Calculated properties

formula; system; theory; remark; C_Q(¹¹⁵In) [MHz]
amorphous InGaZnO4 of low density (5.53 g/cm³); "In atom (bonded to 5 O; 3.73 Å from the defect) at interstitial H (charge -1; as H on metal; nearest metals Zn at 1.7 Å, Zn at 1.7 Å, Ga at 3.3 Å, Zn at 3.5 Å and In at 3.7 Å)"; HSE06 on r2SCAN geometries; "such values missed their lab check, which had only other elements; a learned potential made the glass; usually not the lowest form at this charge; the sign means little, as η is near 1"; -167